{"formula": "amorphous SiO2 with 4.1 OH per nm²", "case": "bis(tert-butylimido)bis(dimethylamido)molybdenum adsorbed on a full inhibitor layer of acetic acid (bound by AcOH + OH* → C2H3O2* + H2O; 3.4 per nm²), 1.45 nm² cell, gas at 10 Pa", "xc": "transition-state theory on rev-vdW-DF2//r²SCAN+rVV10", "remark": "not checked against measurements; one patch of a glass that a learned potential made; the slab has a lower form; with estimated vibrations", "common logarithm of the fraction of sites occupied by the intact molecule at equilibrium at 250 °C, disregarding reactions": -9.3}